Calculated properties

clean (111) surface of rhodium, surface Rh atom (bonded to 9 Rh, and to C of the adsorbate; 0.1 Å above the adsorbate-free surface's top heavy atom) beside the adsorbed product of the step ZnEt2 → ZnEt* + Et*, coverage 1.01 × 10¹⁴ cm⁻²
functional: r2SCAN on r2SCAN+rVV10 geometries
remark: the product may have lower forms
ground-state partial charge on Rh from Bader analysis: 0.06 e
QTAIM charge of Rh in the presence of the core hole, including the hole's charge: -0.08 e